Within PBEsol, a (101) thin film of Bi2Ti (roughly 9 Å in thickness, outermost Bi sites occupied by Sb) is found to have an E_vac − E_F of 4.12 eV.